DFT results

[r2SCAN+rVV10] melt-quenched amorphous Ge0.43Te0.25Se0.23As0.09 (remark: a learned potential made the glass): harmonic specific heat at 500 K = 0.279 J/g·K, harmonic specific heat at 600 K = 0.280 J/g·K
[r²SCAN] amorphous Co62B33W5 (remark: a learned potential made the glass): harmonic specific heat at 100 K = 0.189 J/g·K, harmonic specific heat at 150 K = 0.280 J/g·K, harmonic specific heat at 200 K = 0.342 J/g·K, harmonic specific heat at 250 K = 0.383 J/g·K, harmonic specific heat at 300 K = 0.412 J/g·K, harmonic specific heat at 400 K = 0.447 J/g·K
[r2SCAN+rVV10] melt-quenched amorphous silicon zirconium oxynitride (Zr/(Si+Zr) = 0.1, N/(N+O) = 0.76) (remark: a learned potential made the glass): harmonic specific heat at 500 K = 0.861 J/g·K, harmonic specific heat at 600 K = 0.922 J/g·K
[r2SCAN+rVV10] melt-quenched amorphous Zn0.62Ge0.3In0.08O1.34 (remark: a learned potential made the glass): harmonic specific heat at 100 K = 0.226 J/g·K, harmonic specific heat at 150 K = 0.318 J/g·K, harmonic specific heat at 200 K = 0.389 J/g·K, harmonic specific heat at 250 K = 0.442 J/g·K, harmonic specific heat at 300 K = 0.481 J/g·K, harmonic specific heat at 400 K = 0.532 J/g·K
[r2SCAN+rVV10] melt-quenched amorphous silicon-carbon-nitrogen-hydrogen (43 at.% Si, 21 at.% C, 27 at.% N and 9 at.% H, mass density 2.429 g cm⁻³) (remark: a learned potential made the glass): harmonic specific heat at 500 K = 1.04 J/g·K, harmonic specific heat at 600 K = 1.11 J/g·K
[r2SCAN+rVV10] amorphous Hf70Al22Zr8 oxide (remark: a learned potential made the glass): harmonic specific heat at 100 K = 0.124 J/g·K, harmonic specific heat at 150 K = 0.190 J/g·K, harmonic specific heat at 200 K = 0.243 J/g·K, harmonic specific heat at 250 K = 0.284 J/g·K, harmonic specific heat at 300 K = 0.315 J/g·K, harmonic specific heat at 400 K = 0.355 J/g·K
[r2SCAN+rVV10] melt-quenched amorphous S0.79As0.21 (remark: a learned potential made the glass): harmonic specific heat at 100 K = 0.327 J/g·K, harmonic specific heat at 150 K = 0.419 J/g·K, harmonic specific heat at 200 K = 0.478 J/g·K, harmonic specific heat at 250 K = 0.515 J/g·K, harmonic specific heat at 300 K = 0.539 J/g·K, harmonic specific heat at 400 K = 0.566 J/g·K
[r²SCAN] a-Co0.56P0.21Zr0.12B0.11 (remark: a learned potential made the glass): harmonic specific heat at 500 K = 0.456 J/g·K, harmonic specific heat at 600 K = 0.464 J/g·K
[r2SCAN+rVV10] melt-quenched amorphous silicon-carbon-hydrogen (21 at.% Si, 72 at.% C and 7 at.% H, mass density 1.979 g cm⁻³) (remark: a learned potential made the glass): harmonic specific heat at 100 K = 0.205 J/g·K, harmonic specific heat at 150 K = 0.370 J/g·K, harmonic specific heat at 200 K = 0.529 J/g·K, harmonic specific heat at 250 K = 0.672 J/g·K, harmonic specific heat at 300 K = 0.799 J/g·K, harmonic specific heat at 400 K = 1.01 J/g·K
[r²SCAN] a-Ni0.57Zr0.35Si0.08 (remark: a learned potential made the glass): harmonic specific heat at 100 K = 0.227 J/g·K, harmonic specific heat at 150 K = 0.289 J/g·K, harmonic specific heat at 200 K = 0.319 J/g·K, harmonic specific heat at 250 K = 0.335 J/g·K, harmonic specific heat at 300 K = 0.345 J/g·K, harmonic specific heat at 400 K = 0.355 J/g·K
[r2SCAN+rVV10] melt-quenched amorphous Se0.6As0.34In0.06 (remark: a learned potential made the glass): harmonic specific heat at 100 K = 0.222 J/g·K, harmonic specific heat at 150 K = 0.263 J/g·K, harmonic specific heat at 200 K = 0.282 J/g·K, harmonic specific heat at 250 K = 0.292 J/g·K, harmonic specific heat at 300 K = 0.298 J/g·K, harmonic specific heat at 400 K = 0.304 J/g·K
[r2SCAN+rVV10] melt-quenched amorphous Nb0.71Bi0.29O2.21 (remark: a learned potential made the glass): harmonic specific heat at 100 K = 0.173 J/g·K, harmonic specific heat at 150 K = 0.248 J/g·K, harmonic specific heat at 200 K = 0.304 J/g·K, harmonic specific heat at 250 K = 0.346 J/g·K, harmonic specific heat at 300 K = 0.377 J/g·K, harmonic specific heat at 400 K = 0.418 J/g·K